Simulation summary

According to r2SCAN with HSE06 band edges, interstitial B in ScAl7N8 (space group Cm) (an ordered alloy, in the growth that favours it most, with chemical potentials relative to the elements of -0.37 eV for B) (remark: a lower state may be missing; the host itself is unstable; the chemical potentials are unsure; an unsure finite-size correction; not checked against measurements) has a formation energy with Fermi level at valence band top (charge +3) of -4.74 eV and a formation energy with Fermi level at valence band top (charge -3) of 19.38 eV.

According to r2SCAN+rVV10, the etch step (*O)3Si(CH3) + HF(g) + NH3(g) → (*O)2SiF(CH3) + *OH + NH3(g) (HF breaking the Si-O back bond, with NH3 as the proton's relay) on a-SiO2 with Si-CH3 species at an areal density of 4.1 nm⁻² (Si site with initial Si-O bond lengths of 1.62, 1.64 and 1.67 Å and Si-C of 1.85 Å, cleavage of the 1.62 Å bond, 1.45 nm² surface cell) (remark: may include the release of crowding strain; one patch of a glass that a learned potential made; one site of one small amorphous model) has a zero-point correction to the reaction energy (from the separated reactants to the separated products) of 0.07 eV.

At the RPBE on rescaled r2SCAN geometries level, one fluorine atom introduced into the amorphous Mo2C structure (in one cell, at the highest saddle of the easiest endless path, with nearby atoms Mo 2.04, Mo 2.06, Mo 2.24, Mo 2.36, Mo 2.49 Å away, without zero-point energy) (remark: not checked against measurements; an unconverged hop may be higher; for H in metallic glasses such barriers are mostly above the measured ones; a learned potential made the glass) shows an activation energy of permeation (per atom, from F2 gas) of 1.05 eV.

According to HSE06, substitutional silicon in Ge (at the measured lattice, charge 0, Td symmetry, local vibrational mode: the only one, 3-fold degenerate) has a harmonic wavenumber (64-site cell, one k-point) of 394 cm-1.

At the optB88-vdW//r2SCAN+rVV10 level, the reaction AlH3(NMe3) → AlH2(NMe3)* + H* (AlH3(NMe3) = trihydrido(trimethylamine)aluminium) on Cu (111), bare (lateral cell area: 0.88 nm²) (remark: not checked against measurements) shows a reaction energy (from the separated reactants to the adsorbed products, with the surface annealed) of -1.59 eV.

According to HSE06, NiGa5 (space group I4/mcm, #140) (at the r2SCAN equilibrium geometry) has a mean Fermi velocity of 10.6 ×10⁵ m/s.

According to harmonic transition-state theory on RPBE//rev-vdW-DF2, decomposition of surface-bound SiH2Cl to SiH2* and Cl* on Ru/Si-terminated CsCl-type RuSi (110) has a log10 of the forward rate constant in s⁻¹ (200 °C) of 2.8, a log10 of the forward rate constant in s⁻¹ (300 °C) of 4.6, a log10 of the forward rate constant in s⁻¹ (400 °C) of 5.9 and a log10 of the backward rate constant in s⁻¹ (300 °C, per site at unit coverages) of 11.1.

According to RPBE on rescaled r2SCAN geometries, a free-standing 1.89 nm thick (111) film of Al3Sc (space group Pm-3m) (8 atomic layers, 300 K, current along [1-21]) (remark: not checked against measurements) has a ballistic conductance per width of 9.18 G₀/nm, a ballistic conductance per cross-sectional area of 0.372 ×10¹⁵ S/m², a ratio to the bulk's ballistic conductance per area of 0.669 and a ratio to the bulk's conductivity (at the same constant relaxation time) of 0.385.